amorphous SiO2 with 4.1 OH per nm², surface O atom (bonded to Si, and to Sb of the adsorbate; accepting an H bond from O; 0.7 Å below the adsorbate-free surface's top heavy atom; one of 2 alike) beside the adsorbed product of the step O-H* + O-Sb(NMe2)2* → (O)2Sb(NMe2)* + HNMe2 (earlier: Sb(NMe2)3 binds at O-H and loses NMe2 as HNMe2), coverage 0.69 per nm² | r²SCAN on r²SCAN+rVV10 geometries (remark: one small patch, and a learned potential made the glass; the surface is metastable, as it has a lower form; the product may have lower forms) | Bader charge of O (ground state): -1.49 e | range of the initial-state O 1s shifts over the like atoms (highest less lowest): 0.07 eV
m-O2Zr, Ta–Sr complex (Ta(Zr)–Sr(Zr)), q = -1 | r²SCAN | Bader charge of O (one atom 4.1 Å from the defect's centre): -1.35 e | Bader charge of Zr (mean over 3 atoms 4.5 Å from the defect's centre): 2.65 e | Bader charge of O (one atom 5.8 Å from the defect's centre): -1.29 e
monoclinic HfO2 (P21/c), Ba on Hf's site next to Sr on Hf's site, charge -2, on the O site with 3 Hf at 2.04 to 2.14 Å | r²SCAN | Bader charge of O (one atom 3.2 Å from the defect's centre, the lower in value of 2 sorts there): -1.35 e | Bader charge of O (one atom 3.2 Å from the defect's centre, the higher in value of 2 sorts there): -1.28 e | Bader charge of O (one atom 3.5 Å from the defect's centre): -1.29 e | Bader charge of O (one atom 3.7 Å from the defect's centre): -1.34 e | Bader charge of O (one atom 3.9 Å from the defect's centre): -1.35 e | Bader charge of O (one atom 4.1 Å from the defect's centre): -1.34 e